Calculated properties

Crystal & System & Method & Remark & Longest Cl-Si bond length within the adsorbate [Å] & Si-H bond length within the adsorbate [Å] \\
\hline
SiHCl₃ on Si-terminated TaSi₂(101̄2) with 7.9 Br atoms per nm² preadsorbed & 1.53 nm² surface supercell & rev-vdW-DF2 & the surface itself rearranges; the layer has a lower arrangement that the search missed; may include a further rebuilding of the surface & 2.05 & 1.48 \\